LDA run on AlSbO4 in Cmmm finished: formation enthalpy = -2.4 eV per atom
r2SCAN run on Mg2Zn2S3Te in P3m1 finished: formation enthalpy = -1.1 eV per atom
r2SCAN run on Al2In2PAsSb2 in Cm finished: formation enthalpy = -0.3 eV per atom
LDA run on Au3SnBi2 in I4/mmm finished: formation enthalpy = 0.0 eV per atom
optB88-vdW run on CaZn2 in Imma (remark: doubtful: it includes the strain energy of another functional's geometry) finished: formation enthalpy = -0.4 eV per atom; vs measured: formation enthalpy = -22.5 kcal/mol (298 K)
rev-vdW-DF2 run on PtTeClF in P-1 finished: formation enthalpy = -0.9 eV per atom
RPA@r2SCAN run on Ta5Al in Cmmm finished: formation enthalpy = -0.1 eV per atom
HSE06 run on Nb4Pt in C2/m finished: formation enthalpy = -0.3 eV per atom
PBEsol run on Pd2Ga3 in P-3m1 finished: formation enthalpy = -0.6 eV per atom
LDA run on YAgTe2 in P2/m finished: formation enthalpy = -0.9 eV per atom
HSE06 run on Ca2PtO4 in Cmmm (remark: doubtful: it includes the strain energy of another functional's geometry) finished: formation enthalpy = -2.1 eV per atom
PET-OMat-S (machine-learned potential) run on Zr2GaC in P63/mmc finished: formation enthalpy = -0.8 eV per atom